r2SCAN+rVV10 run on trigonal RuIr intermetallic (space group P-3m1, no. 164) finished: density of states within about 0.2 eV of the Fermi level = 0.844 states/eV per atom, mean Fermi velocity = 5.380 10⁵ m/s
HSE12 run on tetragonal Ba2Au5Ga intermetallic (space group I4mm, no. 107), (100) slab, t_film = 16.3 Å (remark: doubtful) finished: density of states within about 0.2 eV of the Fermi level = 0.256 states/eV per atom
GGA-PBEsol run on SrPdNiGa5 (space group Imm2), (100) surface, 10.0 Å film finished: density of states within about 0.2 eV of the Fermi level = 0.500 states/eV per atom
HSE06 hybrid DFT run on CrAu8 (space group I4/mmm) finished: density of states within about 0.2 eV of the Fermi level = 0.238 states/eV per atom, spin polarisation near the Fermi level = -16.40 %, largest spin moment on one atom = 4.130 μB
GGA-PBEsol run on tetragonal MgVRu2 intermetallic (space group P4/mmm, no. 123), (110) slab, t_film = 4.2 Å finished: density of states within about 0.2 eV of the Fermi level = 1.110 states/eV per atom
r2SCAN meta-GGA run on Cs2TcBr6 (space group Fm-3m), (110) surface, 14.8 Å film finished: density of states within about 0.2 eV of the Fermi level = 1.592 states/eV per atom
LDA (VWN) run on rhombohedral CaGe2As2 (space group R-3m, no. 166) finished: density of states within about 0.2 eV of the Fermi level = 0.064 states/eV per atom
HSE06 hybrid DFT run on monoclinic Au3InSbBi(010) slab (space group P2_1/m, no. 11), t_film = 6.1 Å (remark: doubtful) finished: density of states within about 0.2 eV of the Fermi level = 0.250 states/eV per atom
r2SCAN meta-GGA run on TiNb2Ga2, (100) film, about 14 Å thick (on the ordered crystal's own axes), with Ge for the outermost Ga finished: density of states within about 0.2 eV of the Fermi level = 0.639 states/eV per atom, spin polarisation near the Fermi level = -1.66 %, largest spin moment on one atom = 0.655 μB
HSE06 hybrid DFT run on tetragonal Ca4Mg intermetallic (space group P-42_1c, no. 114), (110) slab, t_film = 5.0 Å (remark: doubtful) finished: density of states within about 0.2 eV of the Fermi level = 0.887 states/eV per atom
r2SCAN+SOC run on hexagonal Hf4AlC2Te(11-20) slab (space group P-6m2, no. 187), t_film = 8.4 Å finished: density of states within about 0.2 eV of the Fermi level = 0.525 states/eV per atom
r2SCAN meta-GGA run on TiNbNi2Zn2 (space group P-3m1), (10-10) surface, 14.7 Å film finished: density of states within about 0.2 eV of the Fermi level = 0.685 states/eV per atom
HSE06 hybrid DFT run on hexagonal Zr4GeC2S(11-20) slab (space group P-6m2, no. 187), t_film = 8.4 Å finished: density of states within about 0.2 eV of the Fermi level = 0.387 states/eV per atom
HSE12s run on monoclinic Pt2NiCu3 intermetallic (space group C2/m, no. 12), (100) slab, t_film = 3.9 Å finished: density of states within about 0.2 eV of the Fermi level = 0.494 states/eV per atom
GGA-PBEsol run on orthorhombic Mg6Ga5Al intermetallic (space group Immm, no. 71), (001) slab, t_film = 19.2 Å (remark: doubtful) finished: density of states within about 0.2 eV of the Fermi level = 0.401 states/eV per atom
optB88-vdW run on VMo3 intermetallic, (010) slab, ~9 Å thick ({110} of the parent cubic lattice) (remark: doubtful) finished: density of states within about 0.2 eV of the Fermi level = 0.762 states/eV per atom